First-principles data

Task: estimate the r2SCAN meta-GGA result for Mg2CuGaS4 (space group I-42m).
Answer: E_form -1.17 eV atom⁻¹

Q: What does r2SCAN+SOC give for CaAu2Si2 (space group I4/mmm)?
A: The E_form is -0.53 eV atom⁻¹.

Q: What does GGA-PBEsol give for Mg2GaSi (space group Amm2)?
A: The E_form is -0.12 eV atom⁻¹.

Task: estimate the WC result for Ca4PbTe5 (space group I4/mmm) (remark: doubtful: it includes the strain energy of another functional's geometry).
Answer: E_form -1.46 eV atom⁻¹

Task: estimate the HSE06 hybrid DFT result for LaYCu2O6 (space group R32).
Answer: E_form -1.87 eV atom⁻¹

Task: estimate the HSE06 hybrid DFT result for ScPdCu (space group Cmcm) (remark: doubtful: it includes the strain energy of another functional's geometry).
Answer: E_form -0.68 eV atom⁻¹

Q: What does GGA-PBEsol give for ordered Sn0.75Si0.25S2 (space group P-4)?
A: The E_form is -0.41 eV atom⁻¹.

Q: What does DFT-LDA give for MgHfAu2Si2 (space group P-6m2) (remark: doubtful: it includes the strain energy of another functional's geometry)?
A: The E_form is -0.55 eV atom⁻¹.

Task: estimate the r2SCAN meta-GGA result for Hf3TaSe6Te2 (space group P2/m) (remark: doubtful: it includes the strain energy of another functional's geometry).
Answer: E_form -1.24 eV atom⁻¹

Task: estimate the r2SCAN+rVV10 result for Au2Al2SeTe3 (space group P3m1) (remark: doubtful: it relaxed to a cell whose proportions differ from the given one's by over 8%).
Answer: E_form -0.17 eV atom⁻¹

Q: What does DFT-LDA give for BiIn2SbTe6 (space group Cm) (remark: doubtful: it includes the strain energy of another functional's geometry)?
A: The E_form is -0.18 eV atom⁻¹.

Task: estimate the r2SCAN meta-GGA result for PbMg2S2Se (space group Cmc21).
Answer: E_form -1.24 eV atom⁻¹

Task: estimate the r2SCAN meta-GGA result for Ca2YAgSe4 (space group P2/m).
Answer: E_form -1.84 eV atom⁻¹

Q: What does DFT-LDA give for ordered BaI0.5Cl1.5 (space group Cm) (remark: doubtful: it includes the strain energy of another functional's geometry)?
A: The E_form is -2.57 eV atom⁻¹.

Task: estimate the PET-OMat-S (machine-learned potential) result for VReP2 (space group P-3m1).
Answer: E_form -0.50 eV atom⁻¹

Q: What does HSE06 hybrid DFT give for ordered In0.4Ga0.6P0.8As0.2 (space group R3m)?
A: The E_form is -0.39 eV atom⁻¹.

As measured, MgZn (phase not stated) has a formation enthalpy of -17.6 kJ/mol.
Q: What does PET-OMAD-S (machine-learned potential) give for MgZn (space group Cmcm)?
A: The E_form is -0.09 eV atom⁻¹.

Q: What does DFT-LDA give for CuAgIn2S2Se2 (space group P1)?
A: The E_form is -0.45 eV atom⁻¹.

Task: estimate the SG4 result for TaTiSi2 (space group Amm2).
Answer: E_form -0.75 eV atom⁻¹

Q: What does GGA-PBEsol give for CdAlB4 (space group Immm)?
A: The E_form is 0.29 eV atom⁻¹.

Q: What does rVV10 give for CdGa2HfO6 (space group P-3m1)?
A: The E_form is -2.22 eV atom⁻¹.

Q: What does PET-MAD-S 1.6 (machine-learned potential) give for Li2YBiTe4 (space group P2/m)?
A: The E_form is -1.07 eV atom⁻¹.

Q: What does r2SCAN+SOC give for ordered Hf1.5Ti1.5MoGa2 (space group C2/m)?
A: The E_form is -0.45 eV atom⁻¹.

Q: What does MS1 give for TaZrCN (space group P6_3mc)?
A: The E_form is -1.01 eV atom⁻¹.

Task: estimate the r2SCAN+rVV10 result for MgPb2SnS4 (space group P2/m).
Answer: E_form -0.87 eV atom⁻¹

Task: estimate the PET-OMat-S (machine-learned potential) result for ordered Hf0.5Ti0.5In0.5Al0.5 (space group P4mm).
Answer: E_form -0.27 eV atom⁻¹

Task: estimate the r2SCAN meta-GGA result for AlB3N3Sb (space group Cm) (remark: doubtful).
Answer: E_form -0.47 eV atom⁻¹

Task: estimate the HSE06 hybrid DFT result for PtCo3Al4 (space group P4/mmm).
Answer: E_form -0.60 eV atom⁻¹

Task: estimate the optB86b-vdW result for NiCu2In (space group P4/mmm).
Answer: E_form -0.02 eV atom⁻¹

Task: estimate the HSE06 hybrid DFT result for TiNiSi4 (space group R-3m).
Answer: E_form -0.35 eV atom⁻¹

Task: estimate the r2SCAN meta-GGA result for ordered In0.2Al0.8P0.8Sb0.2 (space group R3m).
Answer: E_form -0.52 eV atom⁻¹

Q: What does HSE06 hybrid DFT give for Rb2CdZnF6 (space group Fm-3m)?
A: The E_form is -2.63 eV atom⁻¹.